{"compound": "RhCl(CO) on O/Rh(111) at an O precoverage of 7.9 atoms/nm²", "system": "1.01 nm² cell", "method": "rev-vdW-DF2", "remark": "the layer rearranges into a higher form than its reference, and a lower one may exist; the search may have missed a lower arrangement of the layer", "shortest Rh(adsorbate)–Rh(surface) bond length [Å]": 2.54, "shortest C–Rh bond length between adsorbate and surface [Å]": 2.11, "shortest Cl–Rh bond length between adsorbate and surface [Å]": 2.41, "Rh–C bond length in the adsorbate [Å]": 1.93, "C–O bond length in the adsorbate [Å]": 1.17, "Rh–Cl bond length in the adsorbate [Å]": 2.37}